First-principles data

| Crystal | Symmetry | Method | Remark | ΔE_mix vs. P-6m2 WSSe and P-6m2 ReSSe [meV/atom] |
|---|---|---|---|---|
| WReS2Se2 | P-6m2 | optB88-vdW | doubtful: it includes the strain energy of another functional's geometry | -20.63 |